Q: What does HSE06 hybrid DFT give for KSrSb (space group P4/nmm)?
A: The calculated band gap is 1.80 eV.

Task: estimate the DD-r²SCANH with spin-orbit coupling result for Rb2AgIrCl6 (space group Fm-3m).
Answer: calculated band gap 3.02 eV